DFT results

[rev-vdW-DF2] AlH3(N(CH3)3) adsorbed on the (110) surface of molybdenum precovered with 10.7 O per nm², 1.12 nm² cell (remark: this method missed its lab check on clean surfaces; the layer rearranges into a higher form than its reference, and a lower one may exist; an adsorbed state may be short-lived; it may split as it lands; the layer has a lower arrangement that the search missed): adsorption energy (negative if bound) = -2.65 eV, change in adsorption energy from the clean surface (positive if weaker) = 0.89 eV